Crystal	Space group	Case	Theory	Remark	A_iso(¹⁷⁷Hf) [MHz]	¹⁷⁷Hf anisotropic hyperfine parameter b (A∥ = a + 2b) [MHz]
monoclinic HfO2	P21/c	Si on Hf's site next to Si on Hf's site, charge +1, spin 1/2, about C1 symmetry, nucleus: Hf with 7 O at 2.01 to 2.27 Å, 2.27 Å from the atom with the most spin	DD-PBE0 on HSE06 geometries	the isotropic part lacks core polarization	-20.6	-0.97